Computed values

Within HISS, interstitial C near the interface of SiO2 on the polar faces of 4H-SiC (2.4 Å into the 4H-SiC from interface 2, the C face, (000-1), of 4H-SiC against SiO2, bonded to 2 C at charge +2, bonded to 2 C + 2 Si at charge -2) (remark: one site in one model; the same calculation in HSE06 missed its lab check) is found to have a +2/+1 trap level above the valence band edge of 4H-SiC of 1.32 eV, a +1/0 trap level above the valence band edge of 4H-SiC of 1.64 eV and a 0/-1 trap level above the valence band edge of 4H-SiC of 3.18 eV.